DFT results

Ta$_{3}$Cu$_{2}$Al$_{3}$ in P3m1 by r2SCAN+SOC (remark: doubtful: it includes the strain energy of another functional's geometry) -> formation energy -0.03 eV/atom
Nb$_{5}$Pd$_{4}$Au in P4/mmm by r2SCAN+D3(BJ) -> density of states within about 0.2 eV of the Fermi level 0.765 states/eV per atom